YScAu6 (C2/m)
functional: r²SCAN
real part ε1 of the complex permittivity for 633 nm light: -3.4
optical dielectric constant (imaginary part, 633 nm): 10

C18H17NO (No. 2)
functional: r2SCAN+rVV10
unsigned quadrupole coupling constant (QCC) of N: 4.38 MHz
frequency of the uppermost N NQR line: 3.42 MHz

Sr5Al2Sn5 (C2/m)
functional: r²SCAN
Sr 4d partial density of states at the Fermi level per eV per Sr atom: 0.36
Al 3p partial density of states at the Fermi level per eV per Al atom: 0.39
Sn 5s partial density of states at the Fermi level per eV per Sn atom: 0.016
Sn 5p partial density of states at the Fermi level per eV per Sn atom: 0.42

V2CrAl (No. 123)
functional: r²SCAN
interband ε2 at 3 eV: 29
interband ε2 at 5 eV: 7.4

Sc2FeGe2 (No. 12)
functional: r²SCAN
average QTAIM atomic volume of Sc: 11.9 Å3
average QTAIM atomic volume of Fe: 15.9 Å3
average QTAIM atomic volume of Ge: 23.8 Å3

Pd2Sc2O7 (Fd-3m)
functional: r²SCAN
Pugh ratio (K/G): 1.93
speed of sound (longitudinal): 7.93 km s⁻¹
transverse wave speed cT: 4.39 km s⁻¹
average sound speed v_avg: 4.89 km s⁻¹
characteristic Debye temperature Θ: 660 K
minimum lattice thermal conductivity: 1.9 W/m-K

Ba6ZnIn3 (P21/m)
functional: r²SCAN
Ba 5d partial density of states at the Fermi level per eV per Ba atom: 0.56
Zn 3d partial density of states at the Fermi level per eV per Zn atom: 0.004
In 5s partial density of states at the Fermi level per eV per In atom: 0.034
In 5p partial density of states at the Fermi level per eV per In atom: 0.42

LiGeVTe3 (No. 11)
functional: r2SCAN+rVV10 shifted to the HSE06 gap
RI (long-wavelength limit): 3.93
optical permittivity ε_opt: 15.5
refractive index at 589 nm: 3.99
long-wavelength birefringence: 0.866
double refraction for 589 nm light: 0.159
direct absorption edge (α = 1 μm⁻¹): 0.59 eV